crystal & space group & system & method & result \\
\hline
Sr2Ru3O8 & C2/m & - & PBEsol+SOC & density of states within about 0.4 eV of the Fermi level 0.760 states/eV per atom; largest spin moment on one atom 0.999 μB; largest orbital moment on one atom, in size 0.041 μB \\
tetragonal Ba2 Ir1 O4 & I4/mmm, #139 & bromine-on-oxygen substitution (Br$_{O}$) (next to 1 Ir), site fraction 1/20 & GAM & density of states within about 0.4 eV of the Fermi level 0.479 states/eV per atom \\
Ti4NiAgAl6 & Imm2 & neutral O interstitial, 24-atom cell & DFT-PBEsol & density of states within about 0.4 eV of the Fermi level 0.586 states/eV per atom \\
monoclinic Ge5 Si7 Sn4 & Cm, #8 & neutral germanium self-interstitial (Ge$_{i}$), 32-atom supercell & vdW-DF3-opt1 & density of states within about 0.4 eV of the Fermi level 0.239 states/eV per atom \\